- GeSiO4 in P6_3, no. 173, 6 GPa: r2SCAN meta-GGA hole mass (harmonic mean over directions) 1.937 m_e
- LuGaAl2S6 in R3: DFT (PBE) hole mass (harmonic mean over directions) 0.946 m_e
- YAlN2 in P3m1, no. 156: DFT-LDA hole mass (harmonic mean over directions) 1.706 m_e
- CdSnO2 in P4mm, no. 99, 1 GPa: r2SCAN+rVV10 hole mass (harmonic mean over directions) 0.697 m_e
- LaBiFe2O6 in R3, -4.5% biaxial strain in the (11-20) plane: DFT (PBE) (remark: doubtful) hole mass (harmonic mean over directions) 1.629 m_e
- H4MnO2Br2 in C2/m, no. 12, uniaxial [010] strain of +3%: DFT (PBEsol) (remark: not the ground state; doubtful) hole mass (harmonic mean over directions) 1.856 m_e
- K3BiCl6 in Fm-3m, no. 225: DFT (PBEsol) hole mass (harmonic mean over directions) 1.478 m_e
- InGaAl3As5 in R3m, no. 160, under biaxial strain of +1.5% in the (0001) plane, other dimensions fixed: DFT (PBE) (remark: doubtful: the gap is so narrow that the bands may be inverted) hole mass (harmonic mean over directions) 0.092 m_e
- YLuO3 in P3m1, no. 156, -1.5% (0001) biaxial strain: LAK hole mass (harmonic mean over directions) 0.953 m_e, energy relative to the unstrained cell 6.191 meV/atom, mean in-plane stress, positive in tension -4.950 GPa
- MgCdS2 in R3m, no. 160, under biaxial strain of +2% in the (0001) plane, other dimensions fixed: DFT (PBEsol) hole mass (harmonic mean over directions) 0.450 m_e, energy relative to the unstrained cell 7.262 meV/atom, mean in-plane stress, positive in tension 2.559 GPa
- Ca2YNbO6 in Cc, no. 9: r2SCAN meta-GGA (remark: doubtful) hole mass (harmonic mean over directions) 5.604 m_e
- CdSn5O6 in Cm, no. 8: PBE+D3(BJ) hole mass (harmonic mean over directions) 1.074 m_e